Computed values

crystal & symmetry & case & method & remark & isotropic ¹¹⁹Sn hyperfine coupling constant A_iso [MHz] & anisotropic part (A∥ − a)/2 of the ¹¹⁹Sn hyperfine interaction [MHz] \\
\hline
rutile SnO2 & P42/mnm & Mn on Sn's site, charge 0, spin 3/2, about D2h symmetry, nucleus: Sn with 6 O at 2.05 to 2.09 Å, 3.67 Å from the atom with the most spin, mean of 4 alike & PBEsol on HSE06 geometries & the isotropic part lacks core polarization & -11.6 & -0.94 \\